First-principles data

harmonic transition-state theory on rev-vdW-DF2 predicts that the reaction ScI3* → ScI2* + I* on Sc/Si-terminated ScSi(010) (axes c < a < b) (remark: this method missed its lab check on barriers; the program warned about an electronic state) has a log10 of the reverse rate constant in s⁻¹ at 300 °C, per site at unit coverages of 9.3.
ωB97M-V/SMD//B3LYP-D4 gives the aqueous cleavage of the Ge-O bond of Ge(OH)3-OSiH3 (a cluster model of SiGe's oxide) by HO2⁻ (keeping its O-O bond) (associative attack at 1 molar etchant, with 3 more water molecules included explicitly) (remark: this method missed its lab check) an electronic energy of the reactant complex relative to the isolated reactants of -79.8 kJ/mol, an electronic energy of the first saddle point (Ge–O bond formation) measured from the separated reactants of -57.7 kJ/mol, a relative electronic energy of the adduct intermediate (separated reactants set to zero) of -99.6 kJ/mol, an electronic energy of TS2 (Ge-O bond cleavage) relative to the separated reactants of -52.5 kJ/mol and a ΔE_elec of the product complex vs. separated reactants of -69.0 kJ/mol.